With PBEsol+DMFT, we obtain for Sc on the Ti site (ScTi) in cubic TiTaCr4 (F-43m) (1 out of 4) a largest lasting moment of a d shell in the paramagnet of 0.156 μB and a largest instantaneous moment of a d shell of 1.984 μB.

With HISS, we obtain for a (100) slab of tetragonal HfNi2Si2 (P4/nmm) (thickness t = 5.5 Å) a density of states within about 0.2 eV of the Fermi level of 0.403 states/eV per atom.

Calculations on neutral interstitial O (O_i) in hexagonal chromium dinitride (CrN2) (P6_3/mmc) (supercell size: 54 atoms) with r2SCAN meta-GGA yield a largest shift of a host atom of 0.478 Å.

With PET-OMat-S (machine-learned potential), we obtain for MnCo4Ni8 (C2/m) a lowest optical phonon at the zone centre (negative if imaginary) of 91.15 cm⁻¹.

Calculations on a (110) slab of tetragonal MgY2Au (P4/mmm) (thickness t = 7.8 Å) with r2SCAN meta-GGA yield a density of states within about 0.2 eV of the Fermi level of 0.926 states/eV per atom.

With N12, we obtain for VIr2Te4Se2 (Cm) (remark: doubtful: it includes the strain energy of another functional's geometry) an energy of formation of -0.25 eV/atom.

With r2SCAN meta-GGA, we obtain for a neutral Ga vacancy in RuGa2Al6 (P31m) (27-atom cell) a mean outward shift of the defect site's first shell of neighbours of -0.084 Å and a largest shift of a host atom of 0.119 Å.

Calculations on P substituting for N in La2ZnN2 (I4/mmm) (1 in 10) with SOGGA (remark: doubtful: it includes the strain energy of another functional's geometry) yield a substitution energy of 0.97 eV.

Calculations on trigonal RbCoBiCl6 (P312) with DFT (PBEsol) yield a net moment of 0.33 μB/atom.

With r2SCAN meta-GGA, we obtain for tetragonal TiCu2Ge (P4/mmm) a lattice constant a of 3.686 Å and a lattice constant c of 4.002 Å.

Calculations on orthorhombic AgHg2AlS4 (Ama2) with HSE06 hybrid DFT yield a computed band gap of 1.29 eV.

With r2SCAN meta-GGA, we obtain for monoclinic YPdGe2 (P2_1/m) a density of states within about 0.2 eV of the Fermi level of 0.307 states/eV per atom.

Calculations on a neutral Ti vacancy (VTi) in tetragonal Hf3TiC2N2 (P4/mmm) (32-atom supercell, referenced to the pure elements) with HSE06 hybrid DFT (remark: doubtful: it includes the strain energy of another functional's geometry) yield a defect formation energy of 3.44 eV.

With r2SCAN+rVV10, we obtain for a neutral O vacancy (VO) (next to 1 Mn and 2 Pt) in a sheet of MnPt3O8 (supercell size: 36 atoms) (remark: not the ground state) a net spin moment of the cell of 9 μB and a largest spin moment on one atom of 2.869 μB.

Calculations on monoclinic Bi8Te9S3 (Pm) with MACE-MPA-0 (machine-learned potential) (remark: doubtful: it includes the strain energy of another functional's geometry) yield an energy of mixing from Bi2S3 and Bi2Te3 in the Pnma structure of 20.50 meV/atom.

With HSE06 hybrid DFT, we obtain for triclinic Mg4Zr3TiO12 (P-1) a mean electron mass of 1.22 m_e.

Calculations on a neutral S-on-Te antisite (STe) (next to 4 Cd) in monoclinic Cd3Zn2S2Te3 (Cm) (supercell size: 30 atoms) with r2SCAN meta-GGA yield a mean outward shift of the defect site's first shell of neighbours of -0.241 Å and a largest shift of a host atom of 0.485 Å.

Calculations on tetragonal Nb7Ru (I4/mmm) with GAM yield a density of states within about 0.2 eV of the Fermi level of 0.899 states/eV per atom.

Calculations on a (10-10) slab of hexagonal Sc6RuGa2 (P-62m) (thickness t = 6.6 Å) with r2SCAN meta-GGA yield a mean distance to the nearest neighbour of 2.730 Å, a distance between the film's outermost nuclei of 5.060 Å and a shortest distance between two atoms of 2.649 Å.

With vdW-DF2, we obtain for neutral interstitial B (B_i) in trigonal Ti3ZnCN (P-3m1) (supercell size: 48 atoms) a density of states within about 0.4 eV of the Fermi level of 0.482 states/eV per atom.

Calculations on a neutral Li interstitial in Cu2Ti3O8 (C2/m) (26-atom cell) with r2SCAN meta-GGA (remark: not the ground state) yield a largest shift of a host atom of 0.254 Å.

With v2-sregTM, we obtain for a neutral Ru-on-Mo antisite (RuMo) in tetragonal MoRu4Al3 (I4/mmm) (supercell size: 32 atoms) a density of states within about 0.4 eV of the Fermi level of 0.569 states/eV per atom.

Calculations on Sn substituting for Pb (next to 2 Se and 4 Te) in Pb4Cd3SeTe6 (C2/m) (12.5% Sn) with DFT (PBEsol) yield a computed gap between filled and empty levels of 0.000 eV.

With r2SCAN+D3(BJ)+SOC, we obtain for a (001) slab of monoclinic CsAuSe2S (C2/c) (thickness t = 10.6 Å) an ionization energy of 5.07 eV.

With PET-OMAD-S+D3(BJ) (machine-learned potential), we obtain for a (010) slab of monoclinic Al3BNP3 (Cm) (thickness t = 3.5 Å) a surface energy of 0.85 J/m2.

Calculations on Zn substituting for Pb in Sc2Pd2Pb (P4/mbm) (1 in 6) with r2SCAN meta-GGA yield a lattice constant a of 7.601 Å, a lattice constant c of 3.330 Å, a mean distance from the doped site to its 14 nearest neighbours of 3.134 Å and a change in volume per atom of -1.352 %.

With TM, we obtain for a (010) slab of orthorhombic ReFeP (Pnma) (thickness t = 5.6 Å) a density of states within about 0.2 eV of the Fermi level of 0.867 states/eV per atom, a spin polarisation near the Fermi level of -16.50 % and a largest spin moment on one atom of 1.630 μB.

With TM, we obtain for In on the Sn site (InSn) (site 1 of 3) in hexagonal CaNb6Sn6 (P6/mmm) (1 out of 12) a density of states within about 0.4 eV of the Fermi level of 0.577 states/eV per atom.

With r2SCAN meta-GGA, we obtain for a (11-20) slab of hexagonal VCoSi (P6_3mc) (thickness t = 5.8 Å) a density of states within about 0.2 eV of the Fermi level of 1.271 states/eV per atom.

Calculations on a (001) film of CoPt (about 7 Å thick, with Rh for the outermost Pt) with optPBE-vdW yield a spin polarisation near the Fermi level of -34.12 % and a largest spin moment on one atom of 1.851 μB.

With HSE06 hybrid DFT, we obtain for a (11-20) slab of hexagonal Zr4ZnInC2 (P-6m2) (thickness t = 5.0 Å) (remark: doubtful: it includes the strain energy of another functional's geometry) a surface energy of 2.06 J/m2.

With rigid-ion Morse (force field), we obtain for cubic Sr6ZrO8 (Fm-3m) a longitudinal speed of sound in a polycrystal of 5.174 km/s, a transverse speed of sound in a polycrystal of 2.945 km/s and an elastic Debye temperature of 373.8 K.